vdW-DF-cx predicts that La2BiI2 [P-3m1] has an IP of the freestanding monolayer of 3.89 eV, a vacuum level difference across the freestanding monolayer of 0.00 eV, a theoretical band gap increase from bulk to freestanding monolayer of 0.00 eV, a net magnetic moment per unit area of a freestanding monolayer of 0 μB per nm² and an exfoliation energy per unit area of 13.6 meV/Å².

r2SCAN+rVV10 predicts that ScTe5 [Cmcm] has an IP of the freestanding monolayer of 5.29 eV, a vacuum level difference across the freestanding monolayer of 0.00 eV, a theoretical band gap increase from bulk to freestanding monolayer of 0.00 eV and a net magnetic moment per unit area of a freestanding monolayer of 0 μB per nm².

r2SCAN+rVV10 gives LaGeBr [R-3m] an IP of the freestanding monolayer of 4.12 eV, a vacuum level difference across the freestanding monolayer of 0.00 eV, a theoretical band gap increase from bulk to freestanding monolayer of 0.00 eV and a net magnetic moment per unit area of a freestanding monolayer of 0 μB per nm².

r2SCAN+rVV10 gives NaScZrTe4 [R3m] an IP of the freestanding monolayer of 5.44 eV, a vacuum level difference across the freestanding monolayer of 1.37 eV, a theoretical band gap increase from bulk to freestanding monolayer of 0.00 eV and a net magnetic moment per unit area of a freestanding monolayer of 0 μB per nm².